CaNi₄O₈ (R3̄m, #166) by r2SCAN+U and HSE06 => ε∞ 6.06, ionic dielectric constant ε_ion 3.94, n 2.46, refractive index anisotropy (Δn) 1.074, below-bandgap Fresnel reflectance 0.178, electronic polarizability 23.2 Å³ per formula unit
NdCrO₄ (I4₁/amd, #141) by HSE06 => ε∞ 3.93, n 1.98, refractive index anisotropy (Δn) 0.185, below-bandgap Fresnel reflectance 0.109, electronic polarizability 10.1 Å³ per formula unit
NiAl2O4 (Imma) by HSE06 => ε∞ 3.33, n 1.82, refractive index anisotropy (Δn) 0.009, below-bandgap Fresnel reflectance 0.085, electronic polarizability 6.90 Å³ per formula unit [observed: NiAl2O4 (Fd-3m): refractive index 1.875 (at 589 nm)]
FeBr₃ (R3̄, #148) by HSE06 => ε∞ 5.05, n 2.25, refractive index anisotropy (Δn) 0.340, below-bandgap Fresnel reflectance 0.147, electronic polarizability 15.1 Å³ per formula unit
ScNbO₄ (I4₁/a, #88) by HSE06 => ε∞ 4.79, n 2.19, refractive index anisotropy (Δn) 0.107, below-bandgap Fresnel reflectance 0.139, electronic polarizability 8.74 Å³ per formula unit
YOF (Pnma) by HSE06 => ε∞ 3.00, n 1.73, refractive index anisotropy (Δn) 0.120, below-bandgap Fresnel reflectance 0.072, electronic polarizability 3.93 Å³ per formula unit [observed: YOF (orthorhombic): refractive index 1.76 (at 589 nm)]
x-Ca₂SiO₄ by r²SCAN => ε∞ 2.77, ionic dielectric constant ε_ion 6.02, n 1.66, refractive index anisotropy (Δn) 0.014, below-bandgap Fresnel reflectance 0.062, electronic polarizability 8.80 Å³ per formula unit [observed: Ca2SiO4 (larnite): refractive index 1.715 (at 589 nm, single tabulated value); Ca2SiO4 (larnite, P21/c): size of the birefringence 0.023 (at 589 nm)]
full-Heusler Fe2NbAl (Fm-3m) by HSE06 => ε∞ 22.1, n 4.70, refractive index anisotropy (Δn) 0.000, below-bandgap Fresnel reflectance 0.421, electronic polarizability 10.6 Å³ per formula unit
Rb₅Li₆B₁₁O₂₂ (C2, #5) by HSE06 => ε∞ 2.33, n 1.53, refractive index anisotropy (Δn) 0.033, below-bandgap Fresnel reflectance 0.043, electronic polarizability 39.8 Å³ per formula unit
Ag2CdSiS4 (Pmn21) by HSE06 => ε∞ 5.38, n 2.32, refractive index anisotropy (Δn) 0.074, below-bandgap Fresnel reflectance 0.158, electronic polarizability 25.2 Å³ per formula unit
Cu₈GeS₆ (Pmn2₁, #31) by HSE06 => ε∞ 8.14, n 2.85, refractive index anisotropy (Δn) 0.102, below-bandgap Fresnel reflectance 0.231, electronic polarizability 39.9 Å³ per formula unit
Ag3VSe2S2 (Cmm2) by HSE06 => ε∞ 5.22, n 2.28, refractive index anisotropy (Δn) 0.037, below-bandgap Fresnel reflectance 0.153, electronic polarizability 30.0 Å³ per formula unit